formula, system, functional, remark, oxygen-17 quadrupolar coupling C_Q [MHz]
low-density a-InGaZnO₄ (ρ = 5.24 g/cm³), "O atom (bonded to 1 In and 2 Ga; 3.15 Å from the defect) at an O vacancy (charge +2; the missing O was bonded to 1 In, 1 Ga and 1 Zn; nearest metals In at 2.2 Å, Zn at 2.2 Å, Ga at 2.8 Å, Zn at 3.1 Å and In at 3.5 Å)", LAK on r2SCAN geometries, such values missed their lab check; a learned potential made the glass; includes a lasting rearrangement of the glass, 6.20